{"formula": "amorphous In-Ga-Zn oxide (In:Ga:Zn = 1:1:4)", "case": "O atom (bonded to 2 In and 1 Ga at 1.87 to 2.17 Å), defect-free, quenched sample 1", "xc": "HSE06 on r²SCAN geometries", "remark": "such values missed their lab check; a learned potential made the glass", "electric quadrupole coupling constant C_Q of the O-17 nucleus [MHz]": 4.06}